Pb2MgSnTe4 (No. 166) was studied in MACE-MPA-0 (machine-learned potential), where its bulk modulus equals 40 GPa.